Calculated properties

With r2SCAN+rVV10, we obtain for a single Mn adatom at an A step (with a square microfacet) of Hf(0001) (remark: this method missed its lab check on metal adatoms; the program warned about an electronic state; functionals disagree on its spin; the slab's magnetism may be an artefact) an adsorption energy at the step's foot, from the free atom (negative if bound) of -3.724 eV. Calculations on a single Fe adatom at an A step (with a square microfacet) of Pt(111) with RPBE (remark: the same calculation in r2SCAN+rVV10 missed its lab check on metal adatoms) yield an adsorption energy at the step's foot, from the free atom (negative if bound) of -4.668 eV. Calculations on a single In adatom at an A step (with a square microfacet) of Co(0001) with RPBE (remark: the same calculation in r2SCAN+rVV10 missed its lab check on metal adatoms) yield an adsorption energy at the step's foot, from the free atom (negative if bound) of -2.842 eV. Calculations on a single Ti adatom at a close-packed step of W(110) with r2SCAN+rVV10 (remark: this method missed its lab check on metal adatoms; the slab's magnetism may be an artefact) yield an adsorption energy at the step's foot, from the free atom (negative if bound) of -5.825 eV.